Computed values

We ran rev-vdW-DF2 on LaAsS4 (P21/m) and found that its calculated VBM–CBM gap is 1.26 eV.
When Sr3Ga2O6 (R-3) is calculated with r²SCAN+rVV10, the formation energy per atom is -2.66 eV atom⁻¹.